PBEsol predicts that FePd2Ni7 in P2/m has a density of states within about 0.4 eV of the Fermi level of 1.274 states/eV per atom, a spin polarisation near the Fermi level of -55.88 % and a largest spin moment on one atom of 2.780 μB.
PBEsol predicts that ScRu2Ge2 in I4/mmm has a density of states within about 0.4 eV of the Fermi level of 0.588 states/eV per atom, a shear modulus (Hill average) of 44.14 GPa, a Young's modulus (Hill average) of 121.0 GPa, an elastic constant C11 of 205.7 GPa, an elastic constant C12 of 120.5 GPa and an elastic constant C13 of 133.3 GPa.